First-principles data

C14H16N2O3S (Pc)
functional: r2SCAN+rVV10
hole mass (along b): 4.5 m_e
hole mass (at 12° from the normal to the ab plane): 16 m_e
hole mass (at 12° from a): 29 m_e

WMoS₄ (Amm2)
functional: r2SCAN+rVV10
hole mass (along a): 0.68 m_e
hole mass (along b): 0.78 m_e
hole mass (along c): 0.88 m_e

Gd₃O₄Br (Cmcm)
functional: DFT-r2SCAN
hole mass (along a): 2.5 m_e
hole mass (along b): 2.7 m_e
hole mass (along c): 11 m_e

C₂₂H₂₂Ag₂N₈O₆S₂ (P1̄)
functional: r2SCAN+rVV10
hole mass (at 8° from b): 7.7 m_e
hole mass (at 7° from the normal to the ab plane): 16 m_e
hole mass (at 5° from the normal to the bc plane): 43 m_e

C₁₉H₁₉NO (Cc)
functional: r2SCAN+rVV10
hole mass (along c): 2.1 m_e

K₂S₃O₆ (Pnma)
functional: DFT-r2SCAN
hole mass (along b): 2.3 m_e
hole mass (along c): 27 m_e

Ag₃VSe₂S₂ (Cmm2)
functional: r2SCAN+rVV10
hole mass (along c): 0.78 m_e
hole mass (along b): 0.80 m_e
hole mass (along a): 0.84 m_e

GeO₂ (Ima2)
functional: DFT-r2SCAN
hole mass (along a): 6.6 m_e
hole mass (along c): 7.8 m_e
hole mass (along b): 18 m_e

Tl2HgNpI6 (R3)
functional: r2SCAN+rVV10
hole mass (in the ab plane): 1.6 m_e
hole mass (along c): 1.7 m_e

Ba₃CuSb₂O₉ (C2/m)
functional: DFT-r2SCAN
hole mass (along b): 0.72 m_e
hole mass (at 25° from [10−1]): 12 m_e

Cs₃LiV₂Cl₉ (C2/m)
functional: r2SCAN+U+rVV10
hole mass (at 16° from [101]): 4.1 m_e
hole mass (along b): 31 m_e

BaU₂O₇ (I4₁/amd)
functional: DFT-r2SCAN
hole mass (in the ab plane): 4.6 m_e
hole mass (along c): 39 m_e

Mn₂SnO₄ (Imma)
functional: r2SCAN+U
hole mass (along a): 0.98 m_e
hole mass (along c): 32 m_e

C₁₄H₂₀N₂O₂S (P2₁)
functional: r2SCAN+rVV10
hole mass (along b): 3.4 m_e
hole mass (at 6° from the normal to the bc plane): 6.5 m_e
hole mass (at 6° from c): 19 m_e

V₃S₅ (P1)
functional: DFT-r2SCAN
hole mass (at 35° from the normal to the ab plane): 1.8 m_e
hole mass (at 7° from the normal to the bc plane): 3.2 m_e
hole mass (at 29° from b): 22 m_e

MgZnSnSe₄ (I4̄)
functional: r2SCAN+rVV10
hole mass (in the ab plane): 0.86 m_e
hole mass (along c): 0.98 m_e

NaLiPb2Cl6 (R3)
functional: r2SCAN+rVV10
hole mass (in the ab plane): 2.4 m_e
hole mass (along c): 6.3 m_e

Cs₂CaFeI₆ (C2/m)
functional: r2SCAN+U+rVV10
hole mass (along a): 0.71 m_e
hole mass (along b): 1.7 m_e
hole mass (normal to the ab plane): 12 m_e

CsIrO₄ (I4₁/a)
functional: DFT-r2SCAN
hole mass (in the ab plane): 31 m_e

SrBeTh₂N₄ (Cmcm)
functional: DFT-r2SCAN
hole mass (along a): 0.78 m_e
hole mass (along b): 1.5 m_e
hole mass (along c): 5.8 m_e

ZnTiMo(PO4)3 (R3c)
functional: r2SCAN+U
hole mass (along c): 43 m_e

Cs₃La₂TbTe₆ (C2/m)
functional: r2SCAN+rVV10
hole mass (along a): 0.53 m_e
hole mass (along b): 0.54 m_e
hole mass (normal to the ab plane): 3.0 m_e

Cs₃IO₅ (Cmcm)
functional: DFT-r2SCAN
hole mass (along c): 9.9 m_e

NaLa₂BiO₆ (P2₁/c)
functional: DFT-r2SCAN
hole mass (along b): 2.5 m_e
hole mass (at 16° from the normal to the bc plane): 3.3 m_e
hole mass (at 16° from c): 22 m_e

NaSr₂PuTe₄ (P2/m)
functional: r2SCAN+rVV10
hole mass (along b): 0.32 m_e
hole mass (at 10° from a): 0.95 m_e
hole mass (at 10° from the normal to the ab plane): 1.5 m_e

Tl₂TcCl₄F₂ (C2/m)
functional: r2SCAN+rVV10
hole mass (along b): 3.1 m_e
hole mass (at 22° from [10−1]): 5.6 m_e
hole mass (at 15° from [101]): 11 m_e

Al₂CS (I4̄2d)
functional: DFT-r2SCAN
hole mass (in the ab plane): 0.76 m_e
hole mass (along c): 1.1 m_e

CuInZrSe3 (P21/m)
functional: DFT-r2SCAN
hole mass (along b): 0.75 m_e
hole mass (at 10° from the normal to the ab plane): 1.1 m_e
hole mass (at 10° from a): 2.4 m_e

RbK₂LiCl₄ (Cmcm)
functional: r2SCAN+rVV10
hole mass (along a): 2.4 m_e
hole mass (along b): 42 m_e

Rb₃Cd₂F₇ (I4/mmm)
functional: DFT-r2SCAN
hole mass (in the ab plane): 1.3 m_e

Cs3K2AuBi2 (R-3m)
functional: r2SCAN+rVV10
hole mass (in the ab plane): 1.9 m_e
hole mass (along c): 0.75 m_e

K2BiAlTe4 (I-42m)
functional: r2SCAN+rVV10
hole mass (in the ab plane): 0.99 m_e
hole mass (along c): 0.23 m_e